Within r²SCAN, the (001) surface of FeCo5Ga6 (Immm) (6.0 Å film) (remark: doubtful) is found to have an electron spin polarization in an energy window around EF of -30.59 %.
The (010) surface of FePt3Ni4 (Immm) (5.6 Å slab) was studied in r²SCAN+rVV10 (remark: doubtful), where its electron spin polarization in an energy window around EF equals -76.26 %.
FeNi2GeO6 (R3) was studied in HSE, where its electron spin polarization in an energy window around EF equals 100 % and its largest local spin magnetic moment μ_spin equals 4.132 Bohr magnetons.
Within r²SCAN, the point defect Mn_Al^0 in V3Mn2Al2 (R-3m) (28 atoms/cell) (remark: doubtful: the cells may be in different spin or electronic states, so their differences needn't come from the stated change) is found to have an electron spin polarization in an energy window around EF of 15.28 % and a total spin magnetic moment of the cell of 14.97 Bohr magnetons.
The (001) surface of CrAl12 (Im-3) (7.5 Å film) was studied in DFT-LDA (remark: doubtful), where its electron spin polarization in an energy window around EF equals -15.84 %.
Within r²SCAN, the point defect Mn_Fe^0 in Hf2Mn3Fe (R-3m) (24 atoms/cell) (remark: doubtful) is found to have an electron spin polarization in an energy window around EF of 16.56 %, a total spin magnetic moment of the cell of 20.79 Bohr magnetons and a largest local spin magnetic moment μ_spin of 2.697 Bohr magnetons.
Within GGA-PBEsol, the (001) surface of scheelite ErCrO4 (5.6 Å slab) (remark: doubtful: differences from other cells or methods may come from unequal k-meshes, smearings or other settings) is found to have an electron spin polarization in an energy window around EF of -49.63 %.
TaVSn2Se8 (P-1) was studied in r²SCAN+D3(BJ)-ATM, where its electron spin polarization in an energy window around EF equals 34.09 % and its largest local spin magnetic moment μ_spin equals 1.758 Bohr magnetons.
Within HSE, the point defect Zr_Ba in cubic perovskite BaFeO3 (substitution level 1/8) (remark: doubtful) is found to have an electron spin polarization in an energy window around EF of 99.96 %.
Within r²SCAN, the (11-20) surface of CoAuAgSn2 (P3m1) (4.3 Å film) (remark: doubtful) is found to have an electron spin polarization in an energy window around EF of -10.67 %.
The (010) surface of Sc6IrCo5 (Cmmm) (13.1 Å film) was studied in vdW-DF-cx (remark: doubtful), where its electron spin polarization in an energy window around EF equals -14.40 %.
A sheet of FeTaTe3 (P21/m) (1 layer) was studied in DFT-LDA (remark: doubtful), where its electron spin polarization in an energy window around EF equals 19.46 %.
Within DFT-LDA, the point defect Al_Fe in cubic perovskite SrFeO3 (substitution level 1/8) (remark: doubtful) is found to have an electron spin polarization in an energy window around EF of -35.02 %.
Within r²SCAN+rVV10, the (100) surface of CrRu3 (Imm2) (6.7 Å slab) (remark: doubtful) is found to have an electron spin polarization in an energy window around EF of 30.72 % and a largest local spin magnetic moment μ_spin of 3.539 Bohr magnetons.
Within r²SCAN-L, the point defect V_Ba^0 (site 1 of 2) in Ba3Fe2SnO9 (P4/mmm) (30 atoms/cell) (remark: doubtful) is found to have an electron spin polarization in an energy window around EF of -20.88 % and a total spin magnetic moment of the cell of 14.32 Bohr magnetons.
The point defect F_N (next to 6 V) in ZrTi2V2N5 (R-3m) (substitution level 1/20) was studied in r²SCAN (remark: doubtful), where its electron spin polarization in an energy window around EF equals 11.55 %, its total spin magnetic moment of the cell equals 1.401 Bohr magnetons and its largest local spin magnetic moment μ_spin equals 1.530 Bohr magnetons.
Within GGA-PBEsol, Zn substituting for Cu in UAuCu4 (F-43m) (25% Zn) (remark: not the ground state) is found to have an electron spin polarization in an energy window around EF of 88.24 %.
The point defect Mn_Cu in orthorhombic SrCuO2 (substitution level 1/8) was studied in HSE (remark: doubtful), where its electron spin polarization in an energy window around EF equals -30.04 % and its total spin magnetic moment of the cell equals 7.2 Bohr magnetons.
Within GGA-PBEsol, Mo substituting for Ti in Ti2Co3Ni (R-3m) (1 in 8) is found to have an electron spin polarization in an energy window around EF of -9.72 %, a total spin magnetic moment of the cell of 4.253 Bohr magnetons and a largest local spin magnetic moment μ_spin of 0.423 Bohr magnetons.
Within r²SCAN+rVV10, the point defect Fe_Co in CoAuSn6 (R-3) (substitution level 1/4) is found to have an electron spin polarization in an energy window around EF of -10.30 %, a total spin magnetic moment of the cell of 2.503 Bohr magnetons and a largest local spin magnetic moment μ_spin of 2.615 Bohr magnetons.
Within r²SCAN, CePdIn4 (Cmcm) (remark: doubtful: differences from other cells or methods may come from unequal k-meshes, smearings or other settings) is found to have an electron spin polarization in an energy window around EF of 37.48 %.
Au substituting for Co (site 3 of 5) in Ru3Rh2Co5 (P3m1) (20% Au) was studied in r²SCAN, where its electron spin polarization in an energy window around EF equals -6.49 % and its largest local spin magnetic moment μ_spin equals 2.069 Bohr magnetons.
The point defect V_Ni^0 in Sr2FeNiO6 (Fm-3m) (40 atoms/cell) was studied in DFT-LDA (remark: doubtful), where its electron spin polarization in an energy window around EF equals -17.17 %.
Within HSE, the (001) surface of Ir6CoGa5 (Immm) (6.4 Å slab) is found to have an electron spin polarization in an energy window around EF of 3.00 %.
Within r²SCAN+rVV10, the (110) surface of Zr5Fe4Co (P4/mmm) (8.8 Å slab) (remark: doubtful) is found to have an electron spin polarization in an energy window around EF of -31.31 %.
Within GGA-PBEsol, the (100) surface of CoNi3Cu2 (Pmn2_1) (3.7 Å slab) (remark: doubtful) is found to have an electron spin polarization in an energy window around EF of -66.12 %.
Within GGA-PBEsol, L12 Fe3Ge (remark: doubtful) is found to have an electron spin polarization in an energy window around EF of -54.30 %.
Ca2Ag2CoO2S2 (I4/mmm) was studied in BEEF-vdW, where its electron spin polarization in an energy window around EF equals -72.85 %.
Within r²SCAN+rVV10, CoNi2Cu2Al5 (P4mm) (remark: doubtful) is found to have an electron spin polarization in an energy window around EF of -3.34 %.
The (001) surface of HfCrAl4 (Pmma) (6.6 Å slab) was studied in GGA-PBEsol (remark: doubtful), where its electron spin polarization in an energy window around EF equals 31.36 %.
Within GGA-PBEsol, the (100) surface of CaMnSb2 (P4/nmm) (4.3 Å slab) (remark: not the ground state; doubtful) is found to have an electron spin polarization in an energy window around EF of -5.99 %.
The point defect Fe_V in tetragonal rutile VO2 (substitution level 1/8) was studied in r²SCAN (remark: doubtful), where its electron spin polarization in an energy window around EF equals 76.85 %.